Task: estimate the r²SCAN+rVV10 result for a surface Rh atom (bonded to 9 Rh, and to W of the adsorbate; level with the adsorbate-free surface's top heavy atom) beside reacted W(CO)6 (split into C4O4W (on Rh) and 2 × CO (on Rh)) on pristine Rh(111) (1.01 nm⁻² coverage) (remark: other products may be lower).
Answer: d_min(Rh–Rh) 2.60 Å, maximum Rh–Rh bond length 2.83 Å and rhodium–tungsten bond distance to the adsorbate 2.45 Å